{"compound": "monoclinic KO4TaTl2", "space_group": "Cm", "method": "SevenNet-0 (machine-learned potential)", "energy of formation [eV per atom]": -1.90}
{"compound": "orthorhombic Ca2O3Sr", "space_group": "Immm", "method": "r²SCAN+D4", "volume [Å³ per atom]": 15.7}